DFT results

[rev-vdW-DF2] solid Cu(C7H11N2)2 (C7H11N2 has SMILES CC([NH-])=CC1=NCCC1), molecular crystal, space group P-1, 2 formula units per primitive cell (remark: this method missed its lab check on differences between like compounds): ZPE correction to the sublimation energy = -5.6 kJ/mol
[PBE0-D3(BJ)/SMD//B3LYP-D4] hydrolytic cleavage of the Ge-Ge bond of GeH₂(OH)-GeH₃ in liquid water (cluster model for Ge), pure water, 3 explicit water molecules added, direct reaction, no adduct formed (remark: this method missed its lab check): Gibbs free energy of the reactant complex relative to the separated reactants at 25 °C = 12.6 kJ/mol, Gibbs free energy of TS1 (Ge–O formation, Ge–Ge cleavage and H transfer) relative to the separated reactants at 25 °C = 143.1 kJ/mol, relative free energy of the post-cleavage intermediate carrying a new group on its center (25 °C, sum of isolated reactants set to zero) = 127.5 kJ/mol, Gibbs free energy of the product complex relative to the separated reactants at 25 °C = 19.0 kJ/mol
[r2SCAN+rVV10//rev-vdW-DF2] reaction Ta((CH3)3CN)(N(CH3)2)(NH2)* → Ta((CH3)3CN)(N(CH3)2)* + NH2* on N-terminated ε-TaN(10-11) (remark: the same calculation in rev-vdW-DF2 missed its lab check): activation energy (E_a) relative to the adsorbed reactant state = 1.04 eV
[r2SCAN+rVV10] a 2-atom Cu cluster on β-Si3N4(0001) with 6.0 Si-H and 6.0 NH per nm², lowest heaped or upright form: shortest Cu-Cu distance in the cluster = 2.23 angstrom, d_min(H_surf) = 1.90 angstrom, net Bader charge of the cluster = 0.00 e, μ_spin(cluster), Hirshfeld = 0.0 μ_B, adhesion energy relative to the free cluster frozen in its supported geometry (positive = bound) = 1.60 eV